Relaxed structures from a DFT study of WF6 adsorbed on bare 4H-SiC(11-20)

They can include metastable forms and reference structures, such as a clean host or a free molecule. Learned potentials proposed many of the starting structures, and made any amorphous part.

A slab (C56F6Si56W), relaxed in r2SCAN+rVV10 with the first 48 atoms held:
119
Lattice="10.6518 0 0 0 10.0683 0 0 0 30" pbc="T T F"
C 5.322 3.176 5
C 10.648 3.176 5
C 0.009 8.21 5
C 5.334 8.21 5
C 3.58 0.685 5.093
C 8.906 0.686 5.093
C 1.751 5.72 5.093
C 7.077 5.72 5.093
Si 0.177 4.915 5.233
Si 5.503 4.915 5.233
Si 5.154 9.95 5.233
Si 10.48 9.95 5.233
Si 3.742 2.418 5.278
Si 9.068 2.418 5.278
Si 1.589 7.452 5.278
Si 6.915 7.453 5.278
Si 2.654 0.008 6.533
Si 7.98 0.009 6.532
C 0.896 0.635 6.545
C 6.222 0.635 6.545
Si 0.884 2.519 6.497
Si 6.21 2.519 6.497
Si 2.677 5.043 6.533
Si 8.003 5.043 6.533
C 4.435 5.669 6.545
C 9.761 5.669 6.545
Si 4.447 7.553 6.497
Si 9.773 7.553 6.497
C 2.646 3.164 6.559
C 7.971 3.164 6.558
C 2.685 8.198 6.559
C 8.011 8.198 6.559
C 3.536 0.614 8.109
C 8.862 0.615 8.109
Si 3.553 2.506 8.117
Si 8.879 2.507 8.117
C 0.009 3.133 8.095
C 5.335 3.133 8.095
Si 0.018 5.021 8.114
Si 5.344 5.021 8.114
C 1.795 5.648 8.109
C 7.121 5.649 8.109
Si 1.778 7.54 8.117
Si 7.104 7.542 8.118
C 5.322 8.167 8.096
C 10.648 8.167 8.095
Si 5.313 10.055 8.114
Si 10.639 10.055 8.114
C 0.889 0.616 9.643
C 6.212 0.615 9.644
Si 0.881 2.511 9.645
Si 6.21 2.51 9.643
C 2.658 3.142 9.643
C 7.984 3.143 9.643
Si 2.665 5.028 9.642
Si 7.99 5.03 9.645
C 4.443 5.651 9.64
C 9.766 5.651 9.639
Si 4.445 7.541 9.643
Si 9.771 7.545 9.643
Si 2.665 10.064 9.646
Si 7.989 10.062 9.645
C 2.672 8.176 9.651
C 7.994 8.175 9.652
Si 5.323 0.007 11.191
C 3.546 0.611 11.175
C 8.866 0.613 11.175
Si 3.551 2.502 11.172
Si 8.873 2.506 11.176
C 0.002 3.131 11.191
C 5.329 3.132 11.188
Si 0.004 5.021 11.173
Si 5.338 5.02 11.173
C 1.782 5.646 11.167
C 7.109 5.647 11.171
Si 1.773 7.536 11.178
Si 7.122 7.534 11.201
C 5.346 8.183 11.209
C 10.646 8.168 11.192
Si 10.644 10.057 11.177
C 0.92 0.626 12.74
C 6.225 0.616 12.737
C 2.637 3.152 12.718
C 7.96 3.166 12.732
Si 2.656 5.029 12.739
C 4.42 5.665 12.71
C 9.731 5.669 12.733
Si 4.413 7.511 12.678
C 2.694 8.188 12.745
C 7.994 8.194 12.748
Si 2.683 0.008 12.757
Si 7.99 0.006 12.754
Si 0.877 2.51 12.79
Si 6.202 2.527 12.791
Si 7.962 5.051 12.759
Si 9.778 7.554 12.793
Si 3.705 2.424 14.034
Si 9.063 2.417 14.01
Si 0.158 4.909 14.027
Si 10.502 9.941 14.049
Si 5.418 4.977 14.149
Si 1.628 7.441 14.081
C 3.605 0.677 14.188
C 8.94 0.688 14.159
C 5.282 3.209 14.242
C 1.725 5.684 14.156
C 7.036 5.716 14.189
Si 5.307 0.137 14.274
C 10.641 3.173 14.276
Si 7.199 7.473 14.262
C 0.038 8.202 14.265
C 5.327 8.2 14.385
F 4.482 5.744 15.503
F 6.136 0.511 15.573
F 2.666 7.804 15.628
F 7.817 8.123 15.576
W 4.578 7.709 16.034
F 4.349 9.245 17.011
F 5.865 7.129 17.191

A slab (C56F6Si56W), relaxed in r2SCAN+rVV10 with the first 48 atoms held:
119
Lattice="10.6518 0 0 0 10.0683 0 0 0 30" pbc="T T F"
C 5.322 3.176 5
C 10.648 3.176 5
C 0.009 8.21 5
C 5.334 8.21 5
C 3.58 0.685 5.093
C 8.906 0.686 5.093
C 1.751 5.72 5.093
C 7.077 5.72 5.093
Si 0.177 4.915 5.233
Si 5.503 4.915 5.233
Si 5.154 9.95 5.233
Si 10.48 9.95 5.233
Si 3.742 2.418 5.278
Si 9.068 2.418 5.278
Si 1.589 7.452 5.278
Si 6.915 7.453 5.278
Si 2.654 0.008 6.533
Si 7.98 0.009 6.532
C 0.896 0.635 6.545
C 6.222 0.635 6.545
Si 0.884 2.519 6.497
Si 6.21 2.519 6.497
Si 2.677 5.043 6.533
Si 8.003 5.043 6.533
C 4.435 5.669 6.545
C 9.761 5.669 6.545
Si 4.447 7.553 6.497
Si 9.773 7.553 6.497
C 2.646 3.164 6.559
C 7.971 3.164 6.558
C 2.685 8.198 6.559
C 8.011 8.198 6.559
C 3.536 0.614 8.109
C 8.862 0.615 8.109
Si 3.553 2.506 8.117
Si 8.879 2.507 8.117
C 0.009 3.133 8.095
C 5.335 3.133 8.095
Si 0.018 5.021 8.114
Si 5.344 5.021 8.114
C 1.795 5.648 8.109
C 7.121 5.649 8.109
Si 1.778 7.54 8.117
Si 7.104 7.542 8.118
C 5.322 8.167 8.096
C 10.648 8.167 8.095
Si 5.313 10.055 8.114
Si 10.639 10.055 8.114
C 0.888 0.616 9.643
C 6.211 0.613 9.646
Si 0.882 2.51 9.643
Si 6.213 2.506 9.635
C 2.659 3.143 9.642
C 7.985 3.143 9.645
Si 2.666 5.031 9.645
Si 7.993 5.032 9.647
C 4.446 5.65 9.642
C 9.769 5.65 9.641
Si 4.445 7.543 9.644
Si 9.771 7.545 9.644
C 2.671 8.175 9.648
Si 2.663 10.061 9.643
Si 7.99 10.06 9.644
C 7.993 8.174 9.653
C 3.544 0.612 11.174
C 8.864 0.612 11.175
Si 3.546 2.5 11.167
Si 8.881 2.504 11.173
C 0.007 3.132 11.189
C 5.323 3.136 11.184
Si 0.011 5.024 11.177
Si 5.344 5.029 11.175
C 1.79 5.647 11.175
C 7.117 5.647 11.179
Si 1.772 7.538 11.18
Si 7.12 7.536 11.204
C 5.341 8.177 11.209
C 10.643 8.168 11.189
Si 5.318 10.066 11.188
Si 10.643 10.054 11.177
C 0.914 0.628 12.741
C 6.219 0.611 12.738
Si 6.228 2.502 12.73
C 2.638 3.166 12.712
C 7.968 3.165 12.733
C 4.437 5.658 12.72
C 9.751 5.668 12.738
Si 4.416 7.525 12.705
C 2.684 8.182 12.73
Si 2.669 10.064 12.746
Si 7.992 0.002 12.757
Si 0.872 2.512 12.788
Si 2.658 5.05 12.762
Si 7.982 5.055 12.767
Si 9.779 7.556 12.794
C 7.989 8.191 12.754
Si 3.64 2.397 14.04
Si 9.082 2.422 14.01
Si 0.188 4.926 14.044
Si 1.647 7.476 14.123
Si 10.495 9.933 14.053
C 3.607 0.668 14.169
C 8.936 0.696 14.161
C 5.237 3.248 14.152
Si 5.45 5.052 14.169
C 1.758 5.706 14.204
C 7.086 5.707 14.214
Si 5.297 0.079 14.269
C 0.006 3.183 14.278
Si 7.182 7.479 14.277
C 0.028 8.2 14.261
C 5.307 8.194 14.365
F 4.596 5.688 15.528
F 2.58 8.06 15.537
F 6.082 0.575 15.56
F 7.777 8.138 15.597
W 4.521 7.722 16.054
F 4.206 9.237 17.054
F 5.731 7.124 17.293
